Calculated properties

Formula	Space group	Case	Method	Remark	Result
GeCl2⁺ + PH3 + 2e⁻ channel in electron ionization of gas-phase GeCl2(PH3)	-	-	PBE0-D3(BJ)//ωB97X-D3(BJ)	not checked against measurements	thermochemical threshold energy at 0 K 10.51 eV
gas-phase reaction AgMe → Ag + Me	-	-	r2SCAN-D4//PBE0-D3(BJ)	-	bond dissociation enthalpy at 298 K 174.5 kJ/mol
the gas-phase reaction InH2(OiPr) → InH2(OH) + propene	-	-	r2SCAN-D4//PBE0-D3(BJ)	not checked against measurements	activation enthalpy at 298 K (one step) 233.5 kJ/mol
low quartz (silicon dioxide)	-	nearest-neighbor C(O)–K(i) pair, charge +2, C1 symmetry, local vibrational mode: the only one, in a phonon gap	DFT-r2SCAN	its lab check passed, but had no case like this; may lie within the host's longitudinal optical band	harmonic wavenumber 908 cm-1
asymmetric 51.7° grain boundary (6 -8 5)/(2 0 -1) (Σ25) in fluorite NiSi2	-	-	DFT-r2SCAN	-	radius of the largest interstitial hole, to the nearest nucleus 2.40 Å
amorphous oxide with a metal composition of In:Ga:Zn = 1:4:1	-	H atom (of a hydroxyl; nearest O at 0.994 and 1.58 Å; its O has Ga at 1.86 Å (which has 4 O), Zn at 1.93 Å (4 O)) at interstitial H (charge -1; as a hydroxyl; nearest metals Ga at 2.4 Å, Zn at 2.6 Å, In at 2.8 Å, In at 2.9 Å and Ga at 3.2 Å)	LAK on r2SCAN geometries	such values missed their lab check, which had only other elements; a learned potential made the glass; metals trap two of the electrons, and in HSE06 such forms are almost never as stable as charge +1	quadrupole coupling C_Q of ²H 0.198 MHz; field-gradient asymmetry η 0.10
gaseous As(iPr)Cl2⁻	-	doublet, anion of: dichloro(isopropyl)arsine	ωB97X-D3(BJ)	-	Hirshfeld spin population on each Cl atom 0.07
C on O's site near the interface of amorphous Al2O3 on amorphous InGaZnO4	-	1.2 Å into the amorphous InGaZnO4 from interface 1	DFT-r2SCAN	one site in one model; one charge is only metastable; includes a wider rearrangement of the stack; the same calculation in HSE06 missed its lab check	transition level above valence band of amorphous InGaZnO4 (+4/+3) 3.17 eV
Si(100)(2×1)-F, one F atop each dimer atom	-	etch step (*Ge)2SiF2 + F(g) → (*Ge)SiF3 + *Ge• (F• breaking the Si-Ge back bond, from the Si side; once the site has reacted with 1 F2; Ge in place of three of the site's Si neighbours), periodic surface cell, 1.18 nm² in area	rev-vdW-DF2//r2SCAN+rVV10	r2SCAN+rVV10 missed its lab check on barriers; a barrierless path may exist; its electronic state is in doubt; semilocal DFT tends to lower or remove radicals' barriers; the path was followed in a higher electronic state; the saddle covers only a later part of the step	activation barrier (from the start of the path) 0.03 eV; transition-state energy (relative to the separated reactants) -3.81 eV
reaction Mo((CH3)3CN)2(N(CH3)2)2* → Mo((CH3)3CN)2(CH3NCH2)(N(CH3)2)* + H* on Mo(321)	-	-	rev-vdW-DF2	this method missed its lab check; only an estimate, as no saddle converged; further bonds break past the saddle	activation barrier from the adsorbed reactant 0.44 eV; energy of the transition state relative to the gas-phase reactant -4.17 eV
interstitial H near the Si(111)/SiO2 interface	-	d = 5.3 Å from interface 2 into a-SiO2, bonding: 1 O (q = +1), 1 Si (q = -1)	HISS	one site in one model; a metastable level in HSE06; the same calculation in HSE06 missed its lab check	transition level above valence band of Si (0/-1) 1.16 eV
wurtzite gallium(III) nitride	P6_3mc, hexagonal	point defect Ni(i), μ_tot(q = +2) = 2 μB, μ_tot(q = +1) = 1 μB	DFT-r2SCAN	-	mass-weighted displacement ΔQ between the charge states (+2/+1) 6.78 amu^½ Å; largest displacement of an atom between the charge states (+2/+1) 0.74 Å
the gas-phase dissociative ionization e⁻ + SnCl2(CO) → SnCl2⁺ + CO + 2 e⁻	-	-	r2SCAN-D4//ωB97X-D3(BJ)	not checked against measurements	thermochemical threshold energy at 0 K 10.02 eV
AlH(N(CH3)2)* → AlH* + N(CH3)2* on Al/Sc-terminated Al3Sc(111)	-	-	RPBE//rev-vdW-DF2	-	activation barrier from the adsorbed reactant 1.53 eV
In-Zn-O in the amorphous phase (In:Zn at. ratio 5:1)	-	In atom (bonded to 5 O; 3.66 Å from the defect) at an O vacancy (charge 0; the missing O was bonded to 4 In; nearest metals In at 1.8 Å, In at 2.0 Å, In at 2.8 Å, In at 2.8 Å and In at 3.7 Å)	LAK on r2SCAN geometries	such values missed their lab check, which had only other elements; a learned potential made the glass; the structure isn't a minimum in HSE06; it may ionize in a larger cell; includes a lasting rearrangement of the glass	quadrupole coupling C_Q of ¹¹⁵In -147 MHz
clean (001)-oriented C54 TiSi2 surface	-	N atom (in C8H21N2Si; bonded to H, C and Si, and to Ti of the surface; one of 2 alike) of reacted SiH2(NHtBu)2 (split into C8H21N2Si (on Si and Ti) and H (on Si)), adsorbate coverage of 0.64 per nm²	r2SCAN ΔSCF on r2SCAN+rVV10 geometries	not checked against measurements; the thin slab distorts; the surface is metastable, as it has a lower form; other products may be lower	core-level N 1s binding-energy shift (relative to N bonded to H, C and Si in gaseous SiH2(NHtBu)2, after adding the adsorbate-free surface's work function) -0.68 eV; initial-state part of the N 1s shift (relative to N bonded to H, C and Si in gaseous SiH2(NHtBu)2, after adding the adsorbate-free surface's work function) 1.76 eV; final-state (screening) part of the N 1s shift (relative to N bonded to H, C and Si in gaseous SiH2(NHtBu)2, after adding the adsorbate-free surface's work function) -2.44 eV
gas-phase reaction BMe3 + H2S → BMe2(SH) + CH4	-	-	r2SCAN-D4//PBE0-D3(BJ)	not checked against measurements	reaction enthalpy at 298 K -87.3 kJ/mol
a rearranged form of bare β-Ga2O3(010), after replacing 10.2 O per nm² by S	-	1.37 nm² cell	HSE06//r2SCAN+rVV10	a rebuilt layer, which a real surface needn't reach	highest occupied level of the slab's upper half (relative to vacuum) -7.17 eV; lowest unoccupied level of the slab's upper half (relative to vacuum) -3.59 eV
gas-phase reaction Ir(C5Me5)(chd) → Ir(chd) + C5Me5	-	chd: 1,3-cyclohexadiene	PBE0-D3(BJ)	-	shortest Ir-C distance to the leaving ligand in the reactant 2.165 Å; longest Ir-C distance to the leaving ligand in the reactant 2.244 Å; total Wiberg-Mayer bond order to the leaving ligand 1.37; Bader charge on the leaving ligand in the reactant -0.18 e; electronic dissociation energy to unrelaxed fragments 583 kJ/mol
missing oxygen atom near the interface of o-Hf0.5Zr0.5O2(100) on a-SiO2	-	depth 1.8 Å into o-Hf0.5Zr0.5O2 measured from interface 2, 1 Hf + 2 Zr coordination	DFT-HSE06	one site in one model; this method missed its lab check; includes rebonding	mass-weighted displacement ΔQ between the charge states (0/-2) 7.3 amu^½ Å
clean copper (111) surface	-	bis(cyclopentadienyl)ruthenium adsorbed on a full inhibitor layer of ethanol (bound by EtOH → C2H5O* + ½ H2; 4.7 per nm²), less one molecule per cell,, supercell area 1.48 nm², p_gas = 10 Pa	transition-state theory on r2SCAN+rVV10	not checked against measurements; with estimated vibrations	log10 of the equilibrium fractional coverage by the intact molecule, ignoring reactions (250 °C) -6.2
atomic H coadsorbed with 21.3 preadsorbed B atoms per nm² on Ir(111)	-	slab area 1.03 × 10⁻¹⁴ cm² per cell	rev-vdW-DF2	the surface itself rearranges; the search may have missed a lower arrangement of the layer	shortest bond from adsorbate H to surface B 1.19 Å
4H-SiC(0001), with one OH on each top Si atom	-	ordered monolayer of the silanetriol C8H20O3Si (O-H* + R-Si(OH)3 → O-Si(OH)2R* + H2O, R = octyl)	optB88-vdW on rev-vdW-DF2 geometries	not checked against measurements; on the hexagonally stacked one of this polytype's two terraces; the silanes aren't cross-linked; a small difference, which magnifies errors	reaction energy per added molecule (on going from 3.49 to 4.07 per nm², negative if favourable) -1.6 eV; reaction energy per added molecule (on going from 4.07 to 4.88 per nm², negative if favourable) 2.1 eV
gaseous AlF3(py)	-	name: trifluoro(pyridine)aluminium	PBE0-D3(BJ)//ωB97X-D3(BJ)	not checked against measurements	vertical ionization energy 10.97 eV; adiabatic ionization energy 10.57 eV; vertical electron affinity 0.74 eV; adiabatic electron affinity 1.21 eV; anion vertical detachment energy 1.54 eV
ordinary Hf–O bond in the vicinity of the interface of amorphous HfO2 on amorphous InGa3Zn2O8	-	1.6 Å into the amorphous HfO2 from interface 2, total charge 0, reaction: Hf-O + HF → Hf-F + H-O	r2SCAN+rVV10	one path at one site in one model; the start was held apart, and is no minimum; not checked against measurements	reaction energy (final less initial state) -1.10 eV
substrate-free Hf0.5Zr0.5O2 film 8 cation layers thick, cut parallel to the (112) plane of the tetragonal P42/nmc crystal	-	Miller indices referred to a 3.6 × 3.6 × 5.2 Å cell, alternating Hf and Zr planes, under -1.5% biaxial strain, clean surfaces	HSE06 on r2SCAN+rVV10 geometries	not checked against measurements; the k-mesh can miss a band edge	electron affinity (from the bulk band edge, face with the higher vacuum level) 1.97 eV; electron affinity (from the bulk band edge, face with the lower vacuum level) 1.92 eV
La2InSi2	Pbam	r2SCAN structure, axes c < a < b	DFT-HSE06	-	product ρλ of resistivity and mean free path (constant mean free path, along a) 62.6 ×10⁻¹⁶ Ω m²; product ρλ of resistivity and mean free path (constant mean free path, along b) 46.7 ×10⁻¹⁶ Ω m²; product ρλ of resistivity and mean free path (constant mean free path, along c) 18.5 ×10⁻¹⁶ Ω m²; product ρλ of resistivity and mean free path (constant mean free path, from the conductivity's mean over directions) 32.8 ×10⁻¹⁶ Ω m²
[1-10] asymmetric tilt boundary Σ9(771)/(-5-57) of fcc Au	-	-	DFT-r2SCAN	this method missed its lab check; a lower structure may exist; may depend on the cell's size	grain boundary energy 0.319 J/m²; excess volume per area 0.37 Å
the reaction Ni(EtCp)2* → Ni(cyclo[C(CHCH3)CHCHCHCH])(EtCp)* + H* on Ni(111)	-	-	RPBE//rev-vdW-DF2	the reactant is unbound in this method, so this means little	activation barrier from the adsorbed reactant 0.79 eV
amorphous oxide with a metal composition of In:Ga:Zn = 3:1:1	-	O atom (bonded to 2 In, 1 Ga and 1 Zn; 2.87 Å from the defect) at an O vacancy (charge 0; the missing O was bonded to 1 In and 2 Ga; nearest metals Ga at 1.6 Å, In at 1.7 Å, Ga at 2.4 Å, Zn at 2.6 Å and In at 3.4 Å)	DFT-r2SCAN	such values missed their lab check; a learned potential made the glass	quadrupole coupling C_Q of ¹⁷O 3.14 MHz; field-gradient asymmetry η 0.73
AlN(10-10), with one NH2 on each top Al and one H on each top N	-	reaction N-H* + Hf(NMe2)4 → N-Hf(NMe2)3* + HNMe2 (first ligand exchange), 0.93 nm² cell	HSE06-D3(BJ)//r2SCAN+rVV10	not checked against measurements	adsorption energy before reaction (negative if bound) -1.14 eV; reaction energy (from the separated reactants to the separated products) -0.95 eV; reaction energy (from the separated reactants to the separated products, at the best site found) -1.07 eV; reaction energy (from the separated reactants to the adsorbed products, before desorption) -1.25 eV; desorption energy of the gaseous product 0.30 eV
IGZO	R3m, rhombohedral	point defect Ti(Ga), orientationally averaged, ordered configuration, 1×10²⁰ cm⁻³ defects in the +1 charge state, without scattering by free carriers	PBEsol (partly with r2SCAN force constants) + T-matrix and Boltzmann transport	the same calculation in r2SCAN missed its lab check on dopants that give free carriers; the defect's scattering is probably a little low; the real, disordered material conducts heat much less well	lattice thermal conductivity at 300 K (free paths limited by boundaries to 20 nm) 5.28 W/(m K); lattice thermal conductivity at 300 K (free paths limited by boundaries to 100 nm) 9.45 W/(m K); lattice thermal conductivity at 300 K (free paths limited by boundaries to 1000 nm) 16.1 W/(m K)